* bromellite (BeO), B at the Be position next to an O monovacancy, charge state +1, C_3v symmetry: PBEsol at r2SCAN's lattice interatomic distance d_B–O from the defect B, averaged over 3 adjacent O atoms 1.524 Å